First-principles data

With DFT (PBEsol), we obtain for Cd2Hg2SeTe3 (space group Amm2, No. 38) (remark: without LO-TO splitting) a highest phonon wavenumber at q = 0 (without LO–TO splitting) of 169 1/cm. With PET-OMAD-S (machine-learned potential), we obtain for MoSi2-type Au2Al (space group I4/mmm) (+3% biaxial strain in the (110) plane) (remark: without LO-TO splitting) a highest phonon wavenumber at q = 0 (without LO–TO splitting) of 250 1/cm. Calculations on AlGa4P4Sb (space group Imm2, No. 44) ((001) plane strained biaxially by -1%) with hybrid DFT (HSE06) (remark: without LO-TO splitting) yield a highest phonon wavenumber at q = 0 (without LO–TO splitting) of 447 1/cm. With WC, we obtain for strontium arsenide (space group P-3m1, No. 164) (remark: doubtful: it relaxed to a cell whose proportions differ from the given one's by over 8%; without LO-TO splitting) a highest phonon wavenumber at q = 0 (without LO–TO splitting) of 168 1/cm. With Stillinger-Weber (force field), we obtain for HgZn5S6 (space group C222) (remark: without LO-TO splitting) a highest phonon wavenumber at q = 0 (without LO–TO splitting) of 468 1/cm. With DFT (r2SCAN), we obtain for Cl4CsNa2Tl (space group P2/m, No. 10) (remark: without LO-TO splitting) a highest phonon wavenumber at q = 0 (without LO–TO splitting) of 176 1/cm. Calculations on lithium hexafluorotitanate (space group P-31m, No. 162) (under +3.38% shear between [0001] and [1-100]) with r2SCAN+D3(BJ) (remark: without LO-TO splitting) yield a highest phonon wavenumber at q = 0 (without LO–TO splitting) of 612 1/cm. Calculations on Ba2Sr2InGa3Al4 (space group I4mm) with DFT (PBEsol) (remark: without LO-TO splitting) yield a highest phonon wavenumber at q = 0 (without LO–TO splitting) of 262 1/cm. With PET-OMat-S (machine-learned potential), we obtain for C2N2Nb3Ta (space group P-6m2, No. 187) (remark: without LO-TO splitting) a highest phonon wavenumber at q = 0 (without LO–TO splitting) of 715 1/cm. With SevenNet-0 (machine-learned potential), we obtain for cobalt distannide (space group I4/mcm, No. 140) (remark: without LO-TO splitting) a highest phonon wavenumber at q = 0 (without LO–TO splitting) of 212 1/cm. Calculations on Mo2Ru (space group I4/mmm, No. 139) with HSEsol (remark: without LO-TO splitting) yield a highest phonon wavenumber at q = 0 (without LO–TO splitting) of 299 1/cm. With rVV10, we obtain for AlClS (space group P3m1, No. 156) (uniaxial [1-100] strain of +1.5%) (remark: without LO-TO splitting) a highest phonon wavenumber at q = 0 (without LO–TO splitting) of 551 1/cm. Calculations on S2Se2SnTi (space group P-3m1, No. 164) (at 6 GPa) with r2SCAN+D3(BJ) (remark: without LO-TO splitting) yield a highest phonon wavenumber at q = 0 (without LO–TO splitting) of 383 1/cm. Calculations on Cd2SSe3Sn2 (space group Pmm2, No. 25) with DFT (PBEsol) (remark: without LO-TO splitting) yield a highest phonon wavenumber at q = 0 (without LO–TO splitting) of 183 1/cm. Calculations on K3Rb3S2Se3Te (space group R3, No. 146) (uniaxial [1-100] strain of +1.5%, laterally clamped) with DFT (PBEsol) (remark: without LO-TO splitting) yield a highest phonon wavenumber at q = 0 (without LO–TO splitting) of 356 1/cm. Calculations on As2Ga6InP5 (space group R3m, No. 160) with hybrid DFT (HSE06) (remark: without LO-TO splitting) yield a highest phonon wavenumber at q = 0 (without LO–TO splitting) of 387 1/cm. With PET-OMat-S (machine-learned potential), we obtain for AuGeRh2 (space group P4/mmm, No. 123) (in the unit cell of Rh2CuGe) (remark: without LO-TO splitting) a highest phonon wavenumber at q = 0 (without LO–TO splitting) of 292 1/cm. With DFT (r2SCAN), we obtain for rubidium dibromoiodide (space group R-3m, No. 166) (in the unit cell of CsIBr2) (remark: without LO-TO splitting) a highest phonon wavenumber at q = 0 (without LO–TO splitting) of 161 1/cm. Calculations on O2Sc2Se (space group P-3m1, No. 164) with DFT (PBEsol) (remark: doubtful; without LO-TO splitting) yield a highest phonon wavenumber at q = 0 (without LO–TO splitting) of 496 1/cm. With PET-OMat-S+D3(BJ) (machine-learned potential), we obtain for FeNbP (space group F-43m, No. 216) (remark: without LO-TO splitting) a highest phonon wavenumber at q = 0 (without LO–TO splitting) of 334 1/cm. Calculations on SrBi2O6 (space group P-31m) (+3% biaxial strain in the (10-10) plane) with PET-MAD-S 1.6 (machine-learned potential) (remark: without LO-TO splitting) yield a highest phonon wavenumber at q = 0 (without LO–TO splitting) of 553 1/cm. Calculations on As3SSc4 (space group Cmmm, No. 65) ((001) plane strained biaxially by -2%) with PET-MAD-S 1.6 (machine-learned potential) (remark: without LO-TO splitting) yield a highest phonon wavenumber at q = 0 (without LO–TO splitting) of 281 1/cm. Calculations on H6IrPbRb (space group P3m1, No. 156) with DFT (PBEsol) (remark: without LO-TO splitting) yield a highest phonon wavenumber at q = 0 (without LO–TO splitting) of 2027 1/cm. With DFT (PBEsol), we obtain for AlBP2 (space group R3m, No. 160) (remark: without LO-TO splitting) a highest phonon wavenumber at q = 0 (without LO–TO splitting) of 706 1/cm.